Simulation summary

| Formula | Symmetry | System | Theory | Remark | Result |
|---|---|---|---|---|---|
| HfW₃C₂ | P6₃/mmc | - | PET-OMAD-S (machine-learned potential) | - | lowest optical phonon at the zone centre (negative if imaginary) 18.33 cm⁻¹ |
| MnCoP | P6̄2m | - | SevenNet-l3i5 (machine-learned potential) | - | lowest optical phonon at the zone centre (negative if imaginary) 117.2 cm⁻¹ |
| chalcopyrite-type zinc tin antimonide | - | under 4 GPa | DFT (r2SCAN) | - | lowest optical phonon at the zone centre (negative if imaginary) 39.62 cm⁻¹ |
| MoSiC₂ | P6₃mc | - | PET-OMat-S (machine-learned potential) | - | lowest optical phonon at the zone centre (negative if imaginary) 71.86 cm⁻¹ |
| WC-type chromium monocarbide | - | (0001) biaxial strain, ε = -3% | DFT-PBE | - | lowest optical phonon at the zone centre (negative if imaginary) 584.1 cm⁻¹ |
| BiSb | R3m | - | rVV10 | - | lowest optical phonon at the zone centre (negative if imaginary) 89.78 cm⁻¹ |
| OsMnCoSi | F4̄3m | - | DFT-PBEsol | - | lowest optical phonon at the zone centre (negative if imaginary) 198.9 cm⁻¹ |
| Sn₂CGe | P3m1 | - | MACE-MPA-0 (machine-learned potential) | - | lowest optical phonon at the zone centre (negative if imaginary) 34.60 cm⁻¹ |
| zinc iodide | - | sheet | DFT (r2SCAN) | - | lowest optical phonon at the zone centre (negative if imaginary) 47.30 cm⁻¹ |
| InGaSSe | P-6m2 | -2% uniaxial strain along [0001] | SevenNet-0+D3(BJ) (machine-learned potential) | - | lowest optical phonon at the zone centre (negative if imaginary) 20.78 cm⁻¹ |
| carbon | - | sheet, ε_yy = +1%, other strain components zero, y in-plane and ⊥ shortest lattice vector | MACE-MPA-0 (machine-learned potential) | - | lowest optical phonon at the zone centre (negative if imaginary) 713.5 cm⁻¹ |
| CaZrMn₄Si₄ | C2/m | - | PET-OMat-S (machine-learned potential) | - | lowest optical phonon at the zone centre (negative if imaginary) 125.8 cm⁻¹ |
| tin(II) iodide | - | sheet, using the GeI₂ cell parameters | DFT-PBE | - | lowest optical phonon at the zone centre (negative if imaginary) 69.62 cm⁻¹ |
| half-Heusler TiNiSi | - | (110) biaxial strain, ε = -2.4% | DFT-PBE | - | lowest optical phonon at the zone centre (negative if imaginary) 297.3 cm⁻¹ |
| ordered Mg₀.₅Zn₀.₅O | P4/mmm | (001) biaxial strain, ε = -1.5% | LDA+U | - | lowest optical phonon at the zone centre (negative if imaginary) 197.7 cm⁻¹ |
| FeOCl-type zirconium nitride bromide | - | - | PBE+D3(BJ) | - | lowest optical phonon at the zone centre (negative if imaginary) 53.94 cm⁻¹; mean electronic relative permittivity 5.796; long-wavelength refractive index (mean over directions) 2.408 |
| Ge₂Sc₂Se₂Te₃ | Cm | - | PET-OMat-S (machine-learned potential) | - | lowest optical phonon at the zone centre (negative if imaginary) -59.40 cm⁻¹ |
| HfMoO₅ | C2/m | ε_[100] = -0.8%, uniaxial | DFT-PBEsol | - | lowest optical phonon at the zone centre (negative if imaginary) 46.17 cm⁻¹ |
| Au₂CuSn₃ | Cm | - | PET-OMat-S (machine-learned potential) | - | lowest optical phonon at the zone centre (negative if imaginary) 34.44 cm⁻¹ |
| BaEuAl₈ | Cmmm | - | MACE-MPA-0 (machine-learned potential) | - | lowest optical phonon at the zone centre (negative if imaginary) 68.57 cm⁻¹ |
| ordered Al₀.₅Ga₀.₅N | P3m1 | - | BLYP | - | lowest optical phonon at the zone centre (negative if imaginary) 186.7 cm⁻¹ |
| PZT 50/50 | Amm2 | - | SevenNet-l3i5 (machine-learned potential) | - | lowest optical phonon at the zone centre (negative if imaginary) 18.46 cm⁻¹ |
| RbK2Mn2F7 | I4/mmm | - | DFT (r2SCAN) | not the ground state | lowest optical phonon at the zone centre (negative if imaginary) 61.69 cm⁻¹ |
| CSi₂N₄ | P2₁/m | ε_[010] = -1%, uniaxial | GFN1-xTB (tight binding) | - | lowest optical phonon at the zone centre (negative if imaginary) 170.8 cm⁻¹ |